Simulation summary

compound, case, method, remark, result
an antiparallel bilayer of GaSe-type AlTe in AbbA AccA stacking, "sites lettered from the bottom, anions in capitals", HSE06-D3(BJ) on r2SCAN+rVV10 geometries, "not checked against measurements; sensitive to the layer spacing, which this method didn't relax", ΔE relative to AbbA BaaB stacking 126.52 meV per unit cell
bilayer of GaSe-type Ga2SSe (Se-Ga-Ga-S from the bottom) on GaSe midway between AbbA BaaB and AbbA CbbC stacking, "stacking written from the bottom layer up, anion sites capitalized, lattice mismatch fully accommodated by strain", r2SCAN+rVV10, not checked against measurements, ΔE relative to AbbA BaaB stacking 14.31 meV per unit cell; interlayer spacing d (between the facing atomic planes) 3.436 angstrom; electrostatic potential difference (vacuum above minus vacuum below) -221.2 mV
bilayer of GaSe-type GaInSe2 (Se-Ga-In-Se from the bottom) on GaSe-type GaInSe2 (Se-In-Ga-Se from the bottom) in AbbA CbbC stacking, "stacking written from the bottom layer up, anion sites capitalized", HSE06-D3(BJ) on r2SCAN+rVV10 geometries, "not checked against measurements; sensitive to the layer spacing, which this method didn't relax", ΔE relative to AbbA BaaB stacking -11.09 meV per unit cell